Computed values

Task: estimate the ωB97X-D3(BJ) result for the transition state of the gas-phase ligand exchange Rh(EtCp)(chd) + AlH3 → RhH(chd) + AlH2(EtCp) (singlet path, step 1 of 2; chd: 1,3-cyclohexadiene).
Answer: Rh-C distance (bond that the reaction breaks) 2.20 Å, Rh-C Mayer bond order (bond that the reaction breaks) 1.29, Al-H distance (bond that the reaction breaks) 1.60 Å, Al-H Mayer bond order (bond that the reaction breaks) 0.81, Rh-H distance (bond that the reaction forms) 2.41 Å and Rh-H Mayer bond order (bond that the reaction forms) 0.12